{"compound": "O vacancy near the amorphous-Al2O3/bixbyite-In2O3(001) interface", "system": "4.0 Å into the amorphous Al2O3 from interface 1, at a site bonded to 3 Al", "method": "HSE06", "remark": "one site in one model; this method missed its lab check", "isotropic part of the 27Al hyperfine tensor at the atom with the largest spin, charge state +1 [MHz]": 531.0}